PBE0 gives Cu3BeO4 [#131] an energy of formation of -1.2 eV/atom.
r2SCAN+U+rVV10 predicts that Bi2FePdO6 [P-1] has an energy of formation of -1.2 eV/atom.
r2SCAN+rVV10 gives TaIrSi [Pnma] an energy of formation of -0.9 eV/atom.
r2SCAN meta-GGA predicts that ZrNH [F-43m] has an energy of formation of -1.3 eV/atom.
r2SCAN+rVV10 predicts that La2Sn2O5 [R-3m] has an energy of formation of -2.4 eV/atom.
r2SCAN meta-GGA gives YGa3N4 [#121] an energy of formation of -0.8 eV/atom.
HSE06 hybrid DFT gives CuNi2O4 [#15] an energy of formation of -0.9 eV/atom.
r2SCAN meta-GGA predicts that Nb4Mn3Ge [#229] (spin-paired calculation) has an energy of formation of 0.1 eV/atom.
r2SCAN meta-GGA gives NiInGe [#62] an energy of formation of -0.1 eV/atom.
r2SCAN+rVV10 predicts that Au2UTe6 [#129] has an energy of formation of -0.3 eV/atom.
r2SCAN meta-GGA predicts that TiVAs2 [P-3m1] has an energy of formation of -0.9 eV/atom.
r2SCAN meta-GGA gives ScIn5O4 [#164] an energy of formation of -1.6 eV/atom.
r2SCAN meta-GGA gives Zr3Ni4Bi4 [#121] an energy of formation of -0.4 eV/atom.
r2SCAN+U predicts that Sr4NiO5 [P4/m] has an energy of formation of -2.6 eV/atom.
r2SCAN+U+rVV10 predicts that TiCF7 [#2] has an energy of formation of -2.7 eV/atom.
r2SCAN+rVV10 predicts that Fe2AlSb [P-3m1] has an energy of formation of -0.1 eV/atom.